First-principles data

When a neutral interstitial H atom (H_i) in tetragonal barium zirconium oxide Ba3Zr2O7 (space group I4/mmm) (24 atoms/cell) is calculated with DFT (LDA) (remark: doubtful), the net spin moment of the cell is 0.333 μB and the largest spin moment on one atom is 0.115 μB.